Simulation summary

r2SCAN gives NaBaScMoO6 in #216 a shear modulus of 83 GPa and a Young's modulus E of 210 GPa.

r2SCAN gives TaNbSnC in #164 (NSP calculation) a density ρ of 9.95 g cm⁻³, a cohesion energy of 6.70 eV/atom and a DOS at E_F of 0.36 per eV per atom.

r2SCAN gives LiAlSiC2 in #14 a density ρ of 2.67 g cm⁻³, an energy relative to competing phases of 82 meV atom⁻¹ and a cohesion energy of 5.19 eV/atom.

r2SCAN gives the (10-11) face of CoPt2B2 in #166 a surface energy σ of 0.79 J m⁻².

r2SCAN predicts that Cu4PSe4I in #82 has a bulk modulus B of 65 GPa.

r2SCAN gives Ti3C2Sb in #164 an E_f of -0.83 eV/atom.

r2SCAN gives sodium lanthanum titanate in #63 a density ρ of 5.08 g cm⁻³, an energy relative to competing phases of 15 meV atom⁻¹ and a cohesion energy of 6.46 eV/atom.

r2SCAN predicts that a neutral vacant Sc site (Va_Sc) in Sc4Pt12Be in #229 (at the Sc-rich extreme) has an energy of formation of 5.62 eV.

HSE06 gives lanthanum indate in #148 a calculated smallest direct band-gap energy E_g,dir of 3.51 eV, a calculated fundamental gap including spin–orbit effects of 3.50 eV, a density ρ of 6.45 g cm⁻³ and an energy relative to competing phases of 95 meV atom⁻¹.

r2SCAN gives EuBi11O11(SO3)6F in P1 a density ρ of 7.53 g cm⁻³, an energy relative to competing phases of 106 meV atom⁻¹ and a cohesion energy of 4.12 eV/atom.

r2SCAN+rVV10 predicts that Hf2S in P63/mmc has a density ρ of 11.37 g cm⁻³, an energy relative to competing phases of 116 meV atom⁻¹, a cohesion energy of 6.57 eV/atom and a DOS at E_F of 0.79 per eV per atom. Experimentally, it has a density of 11 g/cm³ (x-ray).

r2SCAN gives MgHf2O5 in Cmcm a density ρ of 7.25 g cm⁻³, an energy relative to competing phases of 47 meV atom⁻¹ and a cohesion energy of 7.16 eV/atom.

r2SCAN gives Zn2TiGeO6 in R3 a total magnetic moment per atom of 0.00 μ_B/atom.

r2SCAN predicts that CsZr2(AsO4)3 in #198 has a density ρ of 4.03 g cm⁻³, an energy relative to competing phases of 10 meV atom⁻¹ and a cohesion energy of 5.32 eV/atom.

r2SCAN gives BiMgTaO6 in #113 an atomic volume of 12.1 Å³/atom.

HSE06 predicts that strontium peroxide in #140 has a calculated smallest direct band-gap energy E_g,dir of 4.85 eV.